crystal	system	theory	remark	result
non-crystalline SiO2 carrying 4.1 OH per nm² of surface	O atom (in C8H20HfO4; bonded to C and Hf; one of 3 alike) of reacted Hf(OEt)4 (split into C6H15HfO3 (on O) and C2H5O (on Si)), adsorption density 0.34 nm⁻²	r2SCAN+rVV10	one small patch, and a learned potential made the glass; the surface is metastable, as it has a lower form; other products may be lower	interatomic distance between bonded O and C atoms 1.41 Å; interatomic distance between bonded O and Hf atoms 1.91 Å; height h above the top non-H atom of the adsorbate-free slab 1.2 Å
non-crystalline HfO2 carrying 6.7 OH per nm² of surface	O atom (bonded to C, and to Hf of the surface; accepting an H bond from O) of intact adsorbed acetylacetone (enol), adsorption density 0.84 nm⁻²	r2SCAN+rVV10	one small patch, and a learned potential made the glass	interatomic distance between bonded O and C atoms 1.27 Å; interatomic distance of the O-Hf bond (adsorbate to substrate) 2.37 Å; length of the hydrogen bond accepted from oxygen, measured between H and the acceptor 1.75 Å; height h above the top non-H atom of the adsorbate-free slab -1.4 Å
bare Cu(111)	O atom (in CO; bonded to C) of reacted W(CO)6 (split into C5O5W (on Cu) and CO (on Cu)), coverage 1.14 per nm²	r2SCAN+rVV10	other products may be lower	interatomic distance between bonded O and C atoms 1.16 Å; height h above the top non-H atom of the adsorbate-free slab 2.6 Å
bare Si(100) in the p(2×2) buckled-dimer reconstruction	O atom (in CO; bonded to C) of reacted Mo(CO)6 (split into C5MoO5 (on Si) and CO (on Si)), adsorption density 0.85 nm⁻²	r2SCAN+rVV10	other products may be lower	interatomic distance between bonded O and C atoms 1.14 Å; height h above the top non-H atom of the adsorbate-free slab 1.9 Å
bare α-Al2O3 (0001) substrate	O atom (in C2F3O2; bonded to C, and to Al of the surface) of reacted CF3COOH (split into C2F3O2 (on Al) and H (on O)), adsorption density 0.73 nm⁻²	r2SCAN+rVV10	other products may be lower	interatomic distance between bonded O and C atoms 1.28 Å; interatomic distance of the O-Al bond (adsorbate to substrate) 1.84 Å; height h above the top non-H atom of the adsorbate-free slab 2.2 Å
gaseous methoxytrimethylsilane (SiMe3(OMe))	O atom (bonded to C and Si), free molecule	r2SCAN+rVV10	-	interatomic distance between bonded O and C atoms 1.41 Å; interatomic distance between bonded O and Si atoms 1.65 Å
adsorbate-free Ru(0001)	O atom (bonded to C, and to Ru of the surface; one of 2 alike) of intact adsorbed CO2, adsorption density 0.99 nm⁻²	r2SCAN+rVV10	-	interatomic distance between bonded O and C atoms 1.29 Å; interatomic distance of the O-Ru bond (adsorbate to substrate) 2.12 Å; height h above the top non-H atom of the adsorbate-free slab 2.0 Å
amorphous Si3N4 with NH2 and NH surface densities of 4.3 and 4.3 nm⁻², respectively	O atom (in C2H4O; bonded to C, and to Si of the surface) of reacted MeCHO (inserted into a surface Si-N bond), adsorption density 0.86 nm⁻²	r2SCAN+rVV10	one small patch, and a learned potential made the glass; the surface is metastable, as it has a lower form; other products may be lower	interatomic distance between bonded O and C atoms 1.44 Å; interatomic distance of the O-Si bond (adsorbate to substrate) 1.67 Å; height h above the top non-H atom of the adsorbate-free slab -0.6 Å